harmonic transition-state theory on rev-vdW-DF2 predicts that the reaction Al(N(CH3)2)3* → Al(N(CH3)2)2* + N(CH3)2* on Al-terminated θ-CuAl2(001) precovered with 1.1 iPr-amd per nm² (1.83 nm² cell, iPr-amd: N,N'-diisopropylacetamidinate) (remark: this method missed its lab check on clean surfaces' barriers; may be too fast, as any rise to the separated fragments isn't counted) has a log10 γ (reaction probability per gas-phase collision with the surface, no blocking by the layer, 300 °C) of 0.0.
harmonic transition-state theory on rev-vdW-DF2 gives the reaction Si3H8* → SiH3SiH2SiH2* + H* on Si-terminated NbSi2(10-12) precovered with 16.3 F per nm² (1.53 nm² cell) (remark: this method missed its lab check on clean surfaces' barriers; the layer has a lower arrangement that the search missed; the barrier may be far too high, as the path may not begin at the reactant's lowest pose; the surface itself rearranges; counts from the reactant's rearranged layer; the top may be too high, as its layer is in a higher form than the reactant's; may include a further rebuilding of the surface) a log10 γ (reaction probability per gas-phase collision with the surface, no blocking by the layer, 300 °C) of -19.6.